Crystal  Space group  Case  Functional  Remark  Result
ordered AlP0.5As0.5  R3m, no. 160  under biaxial strain of +1.2% in the (0001) plane  r²SCAN  -  energy relative to the unstrained cell 3.530 meV/atom; mean in-plane stress, positive in tension 2.160 GPa
ordered VW0.5Mo0.5S4  P-6m2, no. 187  under biaxial strain of +0.75% in the (0001) plane  DFT-LDA  doubtful  volume 16.5 Å³/atom
ordered Sn0.5Ge0.5Si2N4  Pm, no. 6  -  GFN1-xTB (tight binding)  -  lowest optical phonon at the zone centre (negative if imaginary) 82.31 cm⁻¹
CoNiSi4  R-3m  -0.8% biaxial strain in the (0001) plane  GFN1-xTB (tight binding)  -  volume 14.1 Å³/atom
Ba6O2SnZr  P4/mmm, no. 123  ε_[001] = +2%, uniaxial  DFT-LDA  -  lattice constant a 5.314 Å; lattice constant c 11.02 Å; density 5.688 g/cm³; mean distance to the nearest neighbour 2.897 Å; shortest distance from Ba to its first shell of neighbours 2.658 Å; longest distance from Ba to its first shell of neighbours 2.840 Å
MnS  P63/mmc, no. 194  ε_[11-20] = -0.8%, uniaxial  HSE03  -  net moment 0.00 μB/atom
AsCa3Cl3  Pm-3m, no. 221  -  DFT-LDA  -  bulk modulus 45 GPa
PdCoSi4  R-3m  -  DFT-LDA  -  energy of formation -0.47 eV/atom